{"compound": "PbMgS2", "space_group": "P3m1, No. 156", "method": "DFT-PBE", "m_h* (harmonic average over directions) [m_e]": 0.684}
{"compound": "Pb3Zr2O7", "space_group": "I4/mmm, No. 139", "method": "DFT-PBE", "m_h* (harmonic average over directions) [m_e]": 0.518}
{"compound": "CaPbSn2O6", "space_group": "Amm2, No. 38", "system": "at a pressure of 8 GPa", "method": "DFT-PBE", "m_h* (harmonic average over directions) [m_e]": 1.226}
{"compound": "ordered AlAs0.75Sb0.25", "space_group": "Cm, No. 8", "system": "biaxially strained by +4.5% in the (010) plane", "method": "DFT-PBEsol", "remark": "doubtful: the gap is so narrow that the bands may be inverted", "m_h* (harmonic average over directions) [m_e]": 0.146}
{"compound": "Zn4SnGeSi2N8", "space_group": "P1, No. 1", "system": "uniaxial strain ε = -1% along [100]", "method": "DFT-PBE", "m_h* (harmonic average over directions) [m_e]": 0.655, "E_strain [meV/atom]": 1.160, "σ (uniaxial, tension positive) [GPa]": -3.058}
{"compound": "Ga2Al2SnO8", "space_group": "C2/m, No. 12", "system": "+2% biaxial (100) strain at constant perpendicular cell length", "method": "DFT-PBEsol", "remark": "doubtful", "m_h* (harmonic average over directions) [m_e]": 3.141}
{"compound": "InGaO3", "space_group": "Cm, No. 8", "system": "biaxially strained by +3% in the (100) plane", "method": "DFT-PBE", "remark": "doubtful", "m_h* (harmonic average over directions) [m_e]": 2.379}
{"compound": "GaS", "space_group": "R3m, No. 160", "system": "uniaxial strain ε = +2.4% along [0001]", "method": "PBEsol+D3(BJ)", "m_h* (harmonic average over directions) [m_e]": 0.387, "E_strain [meV/atom]": 1.686, "σ (uniaxial, tension positive) [GPa]": 0.989}